## Rh in Fm-3m, interstitial Br, most stable site, Br next to 6 Rh, Br taken from Br2 gas
r²SCAN results
remark: not checked against measurements; the small cell strains the interstitial, raising its energy
dissolution energy neglecting zero-point vibrations: 7.04 eV
E_sol (with ZPE): 7.08 eV